{"compound": "Al2Cu3Ge", "space_group": "R-3m, no. 166", "method": "PET-OMat-S (machine-learned potential)", "G_VRH [GPa]": 15.83, "Hill-averaged Young's modulus [GPa]": 45.08, "second-order elastic constant C11 [GPa]": 136.1, "second-order elastic constant C12 [GPa]": 82.54, "second-order elastic constant C13 [GPa]": 72.49, "second-order elastic constant C33 [GPa]": 157.8}
{"compound": "BaAuIn3", "space_group": "I4mm, no. 107", "method": "r2SCAN meta-GGA", "length of lattice vector a [Å]": 4.812, "lattice parameter c [Å]": 12.05, "volumetric mass density [g/cm^3]": 8.079, "average nearest-neighbor distance [Å]": 2.956}
{"compound": "Rb2NaRhI6", "space_group": "P-3m1, no. 164", "method": "DFT (PBEsol)", "Debye temperature Θ_D from the average sound velocity [K]": 90.46}
{"compound": "NbNiSi", "space_group": "P63mc", "method": "HSE06 hybrid DFT", "calculated VBM–CBM gap [eV]": 0.0}
{"compound": "TaNb3C2Se4", "space_group": "Cm", "method": "rVV10", "V/N [Å³ per atom]": 18}
{"compound": "AgCo2BO4", "space_group": "I-42m, no. 121", "method": "PET-OMat-S (machine-learned potential)", "remark": "not the ground state", "min. optical phonon freq. at Γ (imag. as negative) [cm^-1]": 84.43}
{"compound": "KSr2SbO", "space_group": "P4/mmm", "method": "MACE-MPA-0 (machine-learned potential)", "bulk modulus B_0 [GPa]": 44}
{"compound": "Ti5Pt3", "space_group": "P-4m2, no. 115", "method": "DFT (PBEsol)", "V/N [Å³ per atom]": 15}
{"compound": "NiAs-type IrSn", "system": "+0.5% biaxial strain in the (11-20) plane", "method": "r2SCAN+SOC", "D(E) averaged from about 0.2 eV below to about 0.2 eV above E_F [states/eV per atom]": 0.409, "average Fermi velocity [10⁵ m/s]": 7.303}
{"compound": "Tl3InP2As2", "space_group": "C2, no. 5", "method": "PET-OMAD-S (machine-learned potential)", "remark": "without LO-TO splitting", "ω_max(Γ) [cm^-1]": 301}
{"compound": "anti-NiAs-type NbN", "method": "r2SCAN meta-GGA", "remark": "without LO-TO splitting", "ω_max(Γ) [cm^-1]": 664}
{"compound": "Pt4Sn3SiS4", "space_group": "P1, no. 1", "method": "DFT-LDA", "calculated VBM–CBM gap [eV]": 0.5}
{"compound": "CaAlF6", "space_group": "Fm-3m, no. 225", "method": "DFT (PBEsol)", "D(E) averaged from about 0.2 eV below to about 0.2 eV above E_F [states/eV per atom]": 1.377, "G_VRH [GPa]": 20.00, "Hill-averaged Young's modulus [GPa]": 53.99, "second-order elastic constant C11 [GPa]": 145.0, "second-order elastic constant C12 [GPa]": 17.33, "second-order elastic constant C44 [GPa]": 6.70}
{"compound": "GaAl2P2As", "space_group": "I-4m2, no. 119", "system": "+1.5% biaxial strain in the (001) plane", "method": "PBEsol+D3(BJ)", "ΔE vs. the undeformed cell [meV/atom]": 3.469, "mean in-plane stress σ_∥ (positive = tensile) [GPa]": 1.779}
{"compound": "YIn2AlN4", "space_group": "Cmmm, no. 65", "method": "DFT-LDA", "V/N [Å³ per atom]": 12}
{"compound": "Cu3TaSe4", "space_group": "P-43m, no. 215", "method": "TM", "V/N [Å³ per atom]": 21}
{"compound": "Ba4Zn4SiGePb2", "space_group": "Imm2", "method": "r2SCAN meta-GGA", "V/N [Å³ per atom]": 30}
{"compound": "Ga2GeS", "space_group": "I-42d", "method": "r2SCAN+D3(BJ)", "electron effective mass m* [m₀]": 0.09}
{"compound": "HfZrSi2As2", "space_group": "P4mm, no. 99", "system": "on the lattice of HfZrGe2As2", "method": "optPBE-vdW", "calculated VBM–CBM gap [eV]": 0.0}
{"compound": "LaAlSeS", "space_group": "Pm, no. 6", "method": "DFT (PBEsol)", "V/N [Å³ per atom]": 23}
{"compound": "CuIn2AsSe2", "space_group": "I-4m2, no. 119", "system": "+3% biaxial strain in the (001) plane, other dimensions held", "method": "HSE06 hybrid DFT", "calculated VBM–CBM gap [eV]": 0.3}
{"compound": "K2NiF4-type Ca2SiO4", "space_group": "I4/mmm", "system": "+2% biaxial strain in the (100) plane", "method": "BEEF-vdW", "min. optical phonon freq. at Γ (imag. as negative) [cm^-1]": 174.6}
{"compound": "VTiCN", "space_group": "R3m, no. 160", "method": "r2SCAN meta-GGA", "length of lattice vector a [Å]": 2.963, "lattice parameter c [Å]": 14.60, "volumetric mass density [g/cm^3]": 5.601, "average nearest-neighbor distance [Å]": 2.082, "smallest first-neighbour distance of carbon [Å]": 2.057, "longest C bond length in the first coordination shell [Å]": 2.106}
{"compound": "ZnS", "space_group": "P63mc, no. 186", "system": "+1% uniaxial strain along [1-100], other dimensions held", "method": "DFT (PBEsol)", "ΔE vs. the undeformed cell [meV/atom]": 0.777, "uniaxial tensile stress (negative in compression) [GPa]": 1.294}